Na3CrRh2Se6 [C2/m] / r2SCAN / magnetization M: 0.00 μB/atom
MnFe6Ga6 [No. 71] / r2SCAN / number of electrons in occupied 4p states per Ga atom: 2.4 / barycentre of the filled part of the Ga 4p band referenced to the Fermi energy: -3.65 eV